Computed values

compound; system; theory; remark; result
bare Cu(111); "reaction [C5H4N]* + Hf(MeCp)2Me(OMe) → Me* + [C5H4N]Hf(MeCp)2(OMe)* (Hf(MeCp)2Me(OMe) = methoxo(methyl)bis(methylcyclopentadienyl)hafnium) at a full inhibitor layer of pyridine (bound by pyridine → C5H4N* + ½ H2; 4.7 per nm²), less one molecule per cell,, 1.48 nm² cell"; r2SCAN+rVV10; "not checked against measurements; from a constrained structure, not a true saddle"; "transition-state energy (relative to the separated reactants) 1.79 eV; activation barrier (from the adsorbed state) 2.79 eV"
Co (0001), bare; reaction MoOF4 → MoF4* + O*, 0.84 nm² cell; rev-vdW-DF2//r2SCAN+rVV10; "r2SCAN+rVV10 missed its lab check on barriers; a higher saddle may lie on the way; a lower path may exist; a structure isn't fully relaxed"; transition-state energy (relative to the separated reactants) -0.39 eV
a-HfO2 (6.7 OH/nm²); "reaction O-[C5H13O2Si]* + Hf(OtBu)4 → O-Hf(OtBu)3* + [C5H13O2Si]OtBu* (Hf(OtBu)4 = tetrakis(tert-butoxo)hafnium) at a full inhibitor layer of trimethoxy(propyl)silane (bound by Si(nPr)(OMe)3 + H* → SiC5H13O2* + CH4O; 2.5 per nm²), 1.19 nm² cell"; ωB97M-V//r2SCAN+rVV10; "not checked against measurements; a higher saddle may lie on the way; an unconfirmed saddle; one patch of a glass that a learned potential made"; transition-state energy (relative to the separated reactants) 1.72 eV
carbon-bridged OSG (SiCOH) with bridging CH2:O = 1:3 (model Si32C16O48H32); reaction Si-O + NH3 → Si-NH2 + H-O of one molecule with one Si-O bond, at one 1.62 Å bond picked for a low product, with the attacked Si bonded to 4 O, and the leaving O to 2 Si at an angle of 131° to the bond; PBE0-D3(BJ) on r2SCAN+rVV10 geometries; "barely checked against measurements; the glass is a bond-switching model; probably about 0.2 eV too low, to judge by coupled cluster on molecules"; "transition-state energy (relative to the free gas and the empty glass) 2.45 eV; activation barrier (from the molecule's lowest state beside the bond) 2.92 eV"